crystal; space group; system; method; remark; result; experiment
MgAs2O6; #162; -2.4% uniaxial strain along [11-20], other dimensions held; HSE06; -; "mean distance to the closest neighbouring atom 1.837 Å; shortest O nearest-neighbour distance 1.800 Å; maximum distance from O to its first-shell neighbors 1.817 Å"; -
GeSi2; #141; +1.6% biaxial strain in the (001) plane; PBEsol; -; "strain energy 5.059 meV atom⁻¹; average in-plane stress (tensile positive) 2.387 GPa"; -
Rh2Co3Ni; #12; +2% uniaxial strain along [001], other dimensions held; r2SCAN; -; "mean distance to the closest neighbouring atom 2.541 Å; shortest Rh nearest-neighbour distance 2.548 Å; maximum distance from Rh to its first-shell neighbors 2.702 Å"; -
Y2Sc2GaN5; Immm; -; HSE06; -; computed Eg (direct) 1.847 eV; -
NbV3O10; #6; -; rVV10; doubtful: the cell and its end members may not have kept one structure; enthalpy of mixing ΔH_mix from the P21/m end members V2O5 and Nb2O5 13.46 meV atom⁻¹; -
Cu2Ga2Se3S; #5; -; HISS; -; computed energy band gap 2.18 eV; CuGaS0.5Se1.5 (alloy, I-42d): optical gap = 1.67 eV (absorption)
W2Mo2S7Se; #156; -; r²SCAN+D3(BJ); without LO-TO splitting; highest-frequency Γ mode without LO–TO splitting 472 cm^-1; -
SnSi3O8; #81; -; PBEsol; doubtful: the cell is unstable against strain in DFT; "elastic stiffness c11 61.73 GPa; elastic stiffness c12 -20.24 GPa; elastic stiffness c13 17.76 GPa; elastic stiffness c33 70.47 GPa; elastic stiffness c44 -47.71 GPa"; -
CdHg4Se3Te2; #44; -; B3PW91; -; computed energy band gap 0.31 eV; -
TiNbMoSi5; #123; -; PET-OMat-S (machine-learned potential); doubtful: it relaxed to a cell whose proportions differ from the given one's by over 8%; volume 14.7 Å³/atom; -
KLaTi2O6; #12; -; r²SCAN+D3(BJ)-ATM; -; volume 16.8 Å³/atom; -
Sn2Ge4Se2Te3S; #8; -; HSE06; -; volume 26.9 Å³/atom; -